With r2SCAN+rVV10, we obtain for C13H13NO (P-1) a calculated least direct gap of 3.71 eV.
Calculations on tetragonal CsRbUO4 (cesium rubidium uranium oxide) (I4mm) with HSE06 hybrid DFT yield a calculated least direct gap of 3.88 eV, a calculated band gap with spin-orbit coupling of 3.05 eV and a calculated least direct gap with spin-orbit coupling of 3.50 eV.
With HSE06 hybrid DFT, we obtain for tetragonal K4CuV5O15Cl (P4) a calculated least direct gap of 2.32 eV.
With HSE06 hybrid DFT, we obtain for rhombohedral NaPaN2 (sodium protactinium nitride) (R-3m) a calculated least direct gap of 3.83 eV, a calculated band gap with spin-orbit coupling of 3.15 eV and a calculated least direct gap with spin-orbit coupling of 3.40 eV.